We ran HSE06@PBE on Zr3Si3N8 [R3] (-4.5% biaxial strain in the (0001) plane) and found that its calculated VBM–CBM gap is 4.1 eV.